First-principles data

Compound; Symmetry; System; Method; Λ_median of heat-carrying phonons [nm]; Median group velocity of heat-carrying phonons [km/s]; Median phonon scattering time for heat-carrying modes [ps]
Mg2FeTaO6; R3; at 300 K; r2SCAN+U; 67; 3.8; 17
Co3 Mg1 Ni1 O8; No. 166; temperature: 600 K; r2SCAN+U; 22; 4.1; 5.0
Na1 Nb1 O2; No. 194; temperature: 600 K; DFT-r2SCAN; 16; 4.1; 4.0
CaSc2TiO6; R3; at 300 K; DFT-r2SCAN; 57; 4.4; 9.7